Calculated properties

## Mg3TaO5 in Cm
r2SCAN results
formation energy: -2.90 eV atom⁻¹

## HfSn2O4 in P42/mbc
r2SCAN+rVV10 results
ρ: 6.73 g/cm3
E_coh per atom: 5.97 eV atom⁻¹

## ReCoCu2AuGe in P21/m
r2SCAN results
remark: the magnetic order is undecided
magnetization M: 0.30 Bohr magnetons per atom

## BaSr6Ga4HfTa4O24 in P1
r2SCAN results
ρ: 7.30 g/cm3
E_coh per atom: 6.26 eV atom⁻¹

## GeTc2O6(10-11) in P-31m
r2SCAN results
surface energy σ: 1.25 J/m^2

## FeRuP3 in Pmn21
r2SCAN+rVV10 results
formation energy: -0.58 eV atom⁻¹

## MgVO2 in R-3m
HSE06 results
calculated band gap Eg: 3.18 eV

## Cs3Sb3O8 in C2, no spin
r2SCAN results
volume: 21.2 Å³/atom

## Mn6RhSi in Fm-3m
r2SCAN results
calculated band gap Eg: 0.00 eV

## Ti7Si3 in P63mc
r2SCAN results
remark: the magnetic order is undecided
magnetization M: 0.10 Bohr magnetons per atom

## Ag2BiIO6 in C2/m
r2SCAN+rVV10 results
magnetization M: 0.00 Bohr magnetons per atom

## Mn2O(PO4) in C2/c
r2SCAN+U results
shear modulus G: 58 GPa
E: 151 GPa

## ScHf5Nb2Mn11 in Pm
r2SCAN results
remark: the magnetic order is undecided
site magnetic moment (max.): 3.20 μ_B
Js: 0.08 T
absolute value of the spin polarization at EF: 17 %

## Zn2Mn2Nb2O9 in P-3c1
r2SCAN+U results
current spin polarization P (maximized over direction): 0.00 %
maximal altermagnetic spin-splitting energy: 0.00 eV
avg. altermagnetic splitting ΔE_avg: 0.000 eV
E(lowest non-altermagnetic order) − E(lowest altermagnetic order): -36.8 meV per magnetic atom

## CuNiHfO4 in P4122
r2SCAN+U results
magnetization M: 0.00 Bohr magnetons per atom

## Cs3Na2SiP3(001) in Cmce
r2SCAN results
ionization potential (IP): 1.33 eV

## Pt3InAs5 in P212121
r2SCAN+rVV10 results
volume: 18.8 Å³/atom

## TlSbO3 in P-31c
r2SCAN+rVV10 results
ρ: 7.21 g/cm3
energy above the lowest-energy combination of other phases: -82 meV atom⁻¹
E_coh per atom: 4.17 eV atom⁻¹

## CuTi2MoO6 in P-1
r2SCAN+U results
formation energy: -2.35 eV atom⁻¹

## Pd5As3 in C2/c
r2SCAN+rVV10 results
ρ: 9.67 g/cm3
E_coh per atom: 4.22 eV atom⁻¹
DOS at the Fermi level: 0.45 per eV per atom

## LuNiO2 in C2/m
r2SCAN+U results
shear modulus G: 26 GPa
E: 74 GPa

## Nb4GaC3(10-12) in P63/mmc
r2SCAN results
surface energy σ: 2.41 J/m^2

## CoPd11Si6 in Amm2, double counting: fixed, bands: pbesol, kelvin: 600
PBEsol+DMFT at 600 K with a fixed double counting results
magnetic-ion contribution to the states at the poorer edge of the DMFT gap (0 if there is no gap or a wide band sets it): 0.00 %

## Nb3V2Mn7 in R3m, double counting: fixed, bands: r2scan, kelvin: 600
r2SCAN+DMFT at 600 K with a fixed double counting results
magnetic-ion contribution to the states at the poorer edge of the DMFT gap (0 if there is no gap or a wide band sets it): 0.00 %

## Ti2Fe2Ir2GaGe in P-4m2, double counting: fixed, bands: pbesol, kelvin: 600
PBEsol+DMFT at 600 K with a fixed double counting results
magnetic-ion contribution to the states at the poorer edge of the DMFT gap (0 if there is no gap or a wide band sets it): 0.00 %

## EuGe2-type strontium digermanide
r2SCAN+rVV10 results
formation energy: -0.59 eV atom⁻¹

## SnV2O5 in C2/c
r2SCAN+U results
incompressibility: 199 GPa

## Ni2Bi3 in R-3c
r2SCAN results
formation energy: 0.04 eV atom⁻¹

## ScIrS3 in R-3
r2SCAN+rVV10 results
calculated minimum direct energy gap: 1.42 eV

## In3B4 in Pmmm
r2SCAN results
magnetization M: 0.00 Bohr magnetons per atom

## CuTaWO7 in P-1
r2SCAN+rVV10 results
ρ: 7.78 g/cm3
energy above the lowest-energy combination of other phases: 61 meV atom⁻¹
E_coh per atom: 6.22 eV atom⁻¹

## TaMn6Pd in Amm2, (111) surface
r2SCAN results
surface energy σ: 1.82 J/m^2